Compound & Space group & System & Method & Remark & Result \\
\hline
HfZrO4 & Pc & Al on Zr's site next to interstitial H, an ordered alloy, in its lowest form at each charge & DD-r2SCAN & not checked against measurements & trap level E_t − E_v (0/-2) 4.79 eV; ∂(ε(0/-2) − E_VBM)/∂P 8 meV/GPa; pressure coefficient of E_C − ε(0/-2) 6 meV/GPa \\
Sb on W's site in free-standing monolayer 2H-WSe2 & - & - & hybrid DFT (HSE06) & such values missed their lab check & trap level E_t − E_v (-1/-2) 2.27 eV; trap depth E_c − E_t (-1/-2) -0.19 eV; absolute (-1/-2) transition level (vacuum level = 0) -3.21 eV \\
YAG (Al5O12Y3) & Ia-3d, #230 & Zr-on-Y substitution & G₀W₀@r2SCAN + r2SCAN relaxation energies & less sure for a partly filled d or f shell; a charge may not be stable; the carriers may be the host's own; the host's gap may be too narrow; a doubtful quasiparticle; not converged with the cell's size; not checked against measurements & acceptor ionization energy (0/-1) 6.83 eV \\
a vacancy of Te beside a vacancy of Te in the same plane in free-standing monolayer 2H-WTe2 & - & - & r2SCAN+rVV10 & such values missed their lab check & trap level E_t − E_v (-1/-2) 1.22 eV; trap depth E_c − E_t (-1/-2) -0.05 eV; absolute (-1/-2) transition level (vacuum level = 0) -3.65 eV \\
interstitial O inside the layer in free-standing monolayer 2H-MoS2 & - & - & hybrid DFT (HSE06) & the same atoms are lower as another defect; such values missed their lab check & trap level E_t − E_v (+1/0) -0.11 eV; donor ionization energy (+1/0) 2.34 eV; absolute (+1/0) transition level (vacuum level = 0) -6.49 eV; acceptor ionization energy (0/-1) 2.51 eV; trap depth E_c − E_t (0/-1) -0.29 eV; absolute (0/-1) transition level (vacuum level = 0) -3.87 eV \\
B4C & Cm, #8 & N-on-C substitution, lattice site of multiplicity 2 and Wyckoff letter a, bonded to 4 B, bond lengths averaging 1.56 Å & DD-RSH-CAM & this method missed its lab check & trap level E_t − E_v (+1/-1) 2.73 eV; trap depth E_c − E_t (+1/-1) 1.29 eV \\
Sb on B's site in free-standing monolayer h-BN & - & - & rev-vdW-DF2 & such values missed their lab check & acceptor ionization energy (0/-1) 4.60 eV; absolute (0/-1) transition level (vacuum level = 0) -1.37 eV \\
Si2N2O & Cmc21 & Zn on Si's site, net spin 3 μB at charge +1 and 2 μB at charge 0, in a metastable form at charge 0 & DFT (r2SCAN) & the spin is unsure; this method missed its lab check & trap level E_t − E_v (+1/0) 0.03 eV; donor ionization energy (+1/0) 5.60 eV \\
Ru atom dissolved interstitially in amorphous HfAl2O5 & - & cell average, taking the minimum-energy configuration from each cell & DFT (r2SCAN) & not checked against measurements; a learned potential made the glass & trap level E_t − E_v (+4/+3) 0.57 eV; trap level E_t − E_v (+3/+2) 1.48 eV; trap level E_t − E_v (+2/0) 2.81 eV; acceptor ionization energy (0/-1) 3.47 eV \\
zinc-blende Si0.5Ge0.5 & - & interstitial B atom, ordered-alloy cell, spin magnetization 0 μB with defect charge +1 and 1 μB with defect charge 0, defect charge +1 taken in a metastable atomic arrangement & HISS & one charge is never the lowest (negative U); this method missed its lab check & trap level E_t − E_v (+1/0) 0.78 eV; donor ionization energy (+1/0) 0.57 eV \\
m-HfO2 & - & interstitial B atom & hybrid DFT (HSE06) & a lower state may be missing; the host's gap may be too narrow; this method missed its lab check & trap level E_t − E_v (+3/+1) 3.88 eV; trap depth E_c − E_t (+3/+1) 1.81 eV; trap level E_t − E_v (+1/-1) 4.87 eV; trap depth E_c − E_t (+1/-1) 0.82 eV \\
wurtzite GaN & - & As–vacancy complex (As_{N}–v_{Ga}), energetically preferred configuration in each charge state & hybrid DFT (HSE06) & not checked against measurements & trap level E_t − E_v (-2/-3) 3.08 eV; ∂(ε(-2/-3) − E_VBM)/∂P 29 meV/GPa; pressure coefficient of E_C − ε(-2/-3) 9 meV/GPa \\
β-Ga2O3 & C2/m, #12 & P-on-O substitution, energetically preferred configuration in each charge state & DD-r2SCAN & its two charges lie on unlike sites or axes; not checked against measurements & trap level E_t − E_v (+1/-1) 3.86 eV; ∂(ε(+1/-1) − E_VBM)/∂P -2 meV/GPa; pressure coefficient of E_C − ε(+1/-1) 47 meV/GPa \\
tetragonal O3PbTi & P4mm, #99 & F-on-O substitution, site 1b, first coordination shell 1 × Ti, average site–Ti distance 1.76 Å & r2SCAN with HSE06 band edges + a polaron self-interaction correction & the host's gap is unsure; this method missed its lab check & trap level E_t − E_v (+1/0) 2.52 eV; donor ionization energy (+1/0) 0.54 eV \\
vanadium on Mo's site beside a vacancy of Se in free-standing monolayer 2H-MoSe2 & - & - & hybrid DFT (HSE06) & such values missed their lab check & trap level E_t − E_v (-1/-2) 2.03 eV; trap depth E_c − E_t (-1/-2) -0.05 eV; absolute (-1/-2) transition level (vacuum level = 0) -3.70 eV \\
rutile TiO2 & P42/mnm & interstitial Zn & r2SCAN with HSE06 band edges + a polaron self-interaction correction & a lower state may be missing; the host's gap is unsure & trap level E_t − E_v (+2/+1) 3.24 eV; trap depth E_c − E_t (+2/+1) 0.14 eV \\